At the BEEF-vdW level, Hf3Ta2AlC2 (Cm) shows a near-Fermi-level density of states (DOS, window half-width ≈ 0.4 eV) of 0.569 states/eV per atom.
At the r2SCAN level, the (100) surface plane of SrCu2As2 (P4/nmm) (6.4 Å thick film) shows a surface energy of 0.77 J/m2.
At the PBEsol level, a Se-on-As substitution (Se_As) (site 2 of 3) in InAl5N3As3 (Cm) (1 out of 9) shows a near-Fermi-level density of states (DOS, window half-width ≈ 0.4 eV) of 0.092 states/eV per atom.
At the HSE06 level, the (10-10) surface plane of Cd5ZnS2Se4 (P31m) (18.9 Å thick film) shows an electron affinity of 4.17 eV.
At the LDA level, a film with its surfaces parallel to the (0001) planes of TaAlSi (slab thickness of about 11 Å) shows a near-Fermi-level density of states (DOS, window half-width ≈ 0.2 eV) of 0.511 states/eV per atom.
According to HSE06, the (010) surface plane of Au2ZnAl2 (Pmmn) (10.8 Å thick film) has a work function Φ of 4.61 eV.
At the MACE-MPA-0 (machine-learned potential) level, Pt8Ge (I4/mmm) shows a volume of 15.5 Å³ per atom.
At the PBEsol level, La2ReO5 (I4/m) shows a volume of 14.8 Å³ per atom.
At the r2SCAN level, the (101) surface plane of Hf2Ge (I4/mcm) (4.1 Å thick film) shows a mean nearest-neighbour distance of 2.769 angstrom, a film thickness t from the outermost nuclear positions of 2.532 angstrom and a minimum nearest-neighbour distance of 2.754 angstrom.
According to SOGGA, Pt3PdCo2Si6 (Pmm2) has a near-Fermi-level density of states (DOS, window half-width ≈ 0.4 eV) of 0.309 states/eV per atom.
According to r2SCAN, a neutral vacant Se site (Va_Se) (next to 4 Pb and 2 Sn) in Pb3SnSe3Te (Amm2) (32-atom supercell, elemental reference states) has a defect formation enthalpy ΔHf of 2.49 eV.
At the r2SCAN+D4+SOC level, the (010) surface plane of Cd2ZnS2Te (Imm2) (4.2 Å thick film) (remark: doubtful: it includes the strain energy of another functional's geometry) shows a surface energy of 0.41 J/m2.
At the HSE06 level, the (10-10) surface plane of MgZnSSe (P6_3mc) (6.9 Å thick film) shows an electron affinity of 3.32 eV.
At the PBEsol level, CdHgZn2S4 (Cm) shows a volume of 22.1 Å³ per atom.
At the HSE06 level, a La-on-Y substitution (La_Y) in a sheet of YI3 (yttrium iodide) (1 out of 8) shows a calculated max. energy gap near EF of 4.190 eV and a calculated energy gap between occupied and unoccupied states of 4.190 eV.
At the LDA (VWN) level, the (110) surface plane of HgTl (Pm-3m) (13.3 Å thick film) shows a near-Fermi-level density of states (DOS, window half-width ≈ 0.2 eV) of 0.473 states/eV per atom.